Crystal, Space group, Case, Theory, Remark, Highest-frequency Γ mode without LO–TO splitting [cm⁻¹]
ZrTeS4, P2/m, +3.6% shear strain between [100] and [010], DFT-LDA, without LO-TO splitting, 319